GGA-PBE predicts that a 2D sheet of rhombohedral Bi2Te2Se (R-3m, no. 166) (2 monolayers) has an electron effective mass m* of 0.08 m_0. r²SCAN predicts that an orthorhombic Ga3AsSb2(110) slab (Cmc21, no. 36) (8.3 Å slab) has an ionization potential (IP) of 5.06 eV. HSE06 predicts that monoclinic ZnMgSi2N4 (Pc, no. 7) has a calculated band-gap energy of 4.80 eV. r²SCAN predicts that Zn substituting for Al in Zr6AlSn (Pm-3) (1 in 4) has a DOS within ~0.4 eV of E_F of 1.113 states/eV per atom. GGA-PBEsol predicts that a Zr-for-Hf substitution in rhombohedral HfTiCN (R3m, no. 160) (site fraction 1/7) has a substitutional energy of 0.23 eV. rev-vdW-DF2 predicts that tetragonal Al2CuAg (P4mm, no. 99) has a DOS within ~0.4 eV of E_F of 0.365 states/eV per atom. r²SCAN predicts that a neutral missing In atom (site 3 of 3) in monoclinic GaInTe2 (Pm, no. 6) (pure-element reservoirs, 24-atom supercell) (remark: doubtful: it includes the strain energy of another functional's geometry) has an E_form of 0.07 eV. GGA-PBEsol predicts that a 2D sheet of WReSn2S8 has a ΔH_f of -0.29 eV/atom. GGA-PBEsol gives wurtzite SiGe (P63mc, no. 186) a Voigt–Reuss–Hill shear modulus of 56.98 GPa, a Young's modulus E in the Hill approximation of 138.5 GPa, a C11 of 166.7 GPa, a C12 of 45.16 GPa, a C13 of 29.03 GPa and a C33 of 190.7 GPa. r²SCAN predicts that In substituting for Zn (site 1 of 2) in CdZn2Te3 (P3m1) (1 in 8) has a substitutional energy of 1.11 eV. PET-MAD-S 1.6 (machine-learned potential) gives a Pb-for-Sn substitution in rhombohedral Bi3Sn3Th2 (R-3m, no. 166) (site fraction 1/12) a substitutional energy of -0.01 eV. PBE+D3(BJ) gives a Cl-for-S substitution (site 2 of 2) in monoclinic MoSeS (C2/m, no. 12) (site fraction 1/8) a substitutional energy of 1.26 eV. HSE03 predicts that trigonal Al3Ga2InP6 (P31m, no. 157) (remark: doubtful: it includes the strain energy of another functional's geometry) has a mixing enthalpy with respect to P3m1 InAlP2 and P3m1 GaAlP2 of -4.050 meV per atom. revPBE+D3(BJ) predicts that an orthorhombic Bi2Ca(001) slab (Cmcm, no. 63) (9.0 Å slab) has a γ_surf of 0.92 J m-2. PBE+D3(BJ) predicts that monoclinic GaAlAg2O2Se2 (Pm, no. 6) has a mean atomic volume of 16.9 Å^3/atom. GGA-PBE predicts that a trigonal SnSi3C2Ge2(11-20) slab (P3m1, no. 156) (9.1 Å slab) has an ionization potential (IP) of 4.41 eV. PET-OMAD-S (machine-learned potential) gives an Al-for-In substitution in fluorite-type In2Pt (site fraction 1/16) a substitutional energy of -0.36 eV. WC gives a 2D sheet of 3R-MoSe2 (R3m, no. 160) (5 monolayers) (remark: doubtful) an ionization potential (IP) of 4.70 eV. GGA-PBEsol gives a monoclinic Al2Ga2Sr(010) slab (C2/m, no. 12) (6.6 Å slab) a mean distance to the closest neighbouring atom of 2.770 Å, a separation of the film's two opposite outermost atomic planes of 4.758 Å and a shortest interatomic contact of 2.603 Å. PET-MAD-S 1.6 (machine-learned potential) gives the (100) surface of TaW (Cmmm) (9.6 Å film) a γ_surf of 3.51 J m-2. LDA+SOC gives a (001) film of PdAu2 (about 12 Å thick, with Ag for the outermost Au) a DOS within ~0.2 eV of E_F of 0.422 states/eV per atom. Experiment gives GaSe (phase not stated) an ionisation energy of 5.4 eV. HSE06@PBE predicts that a 2D sheet of 2H beta-GaSe (3 monolayers) has an ionization potential (IP) of 5.68 eV. As measured, TiHfO4 (orthorhombic, Pbcn) has an optical gap of 3.42 eV (nanostructure, nanocrystalline sputtered film, allowed indirect transition, optical transmission). HSE06 gives a monoclinic TiHfO4(010) slab (Pc, no. 7) (5.3 Å slab) (remark: doubtful: the cells may differ in a second way, such as a distortion that only some of them made, so their differences needn't come from the stated change) a calculated band-gap energy of 5.45 eV. PBE+D3(BJ) gives monoclinic Bi2Sb2SeTe5 (Cm, no. 8) a mean atomic volume of 31.6 Å^3/atom. GGA-PBE predicts that Sr2TiPbO6 (P4mm) has a relative permittivity ε_r (electronic contribution, averaged over directions) of 5.261 and a polarization-averaged long-wavelength refractive index of 2.294. MACE-MPA-0 (machine-learned potential) predicts that TiSn3O8 (C222) has a ΔH_f of -2.10 eV/atom. HSE06@PBE predicts that a monoclinic Al2GaIn2P5(010) slab (Cm, no. 8) (4.0 Å slab) has an ionization potential (IP) of 6.13 eV. optB88-vdW gives a neutral missing N atom (site 3 of 4) in orthorhombic Nb5TaN6 (Pmm2, no. 25) (pure-element reservoirs, 24-atom supercell) (remark: doubtful: it includes the strain energy of another functional's geometry) an E_form of 5.28 eV. GGA-PBE predicts that triclinic Al2GaIn3P6 (P1, no. 1) has a ρ of 3.858 g cm⁻³, a mean distance to the closest neighbouring atom of 2.427 Å, an a of 7.011 Å, a cell length b of 7.011 Å, a c lattice constant of 7.012 Å and a mean bond length at the Ga site for 4-fold coordination of 2.409 Å. HSE06 gives monoclinic AlNa3GeSe (Cc, no. 9) a calculated largest energy gap near the Fermi level of 0.992 eV and a calculated highest occupied to lowest unoccupied eigenvalue gap of 0.992 eV. GGA-PBE gives a neutral missing Al atom (site 3 of 5) in triclinic Al5PAs4 (P1, no. 1) (30-site supercell) a mean radial displacement of the defect's first coordination shell (positive outward) of 0.016 Å and a largest displacement of a host atom of 0.173 Å. LAK predicts that a 2D sheet of BN has an ionization potential (IP) of 6.05 eV.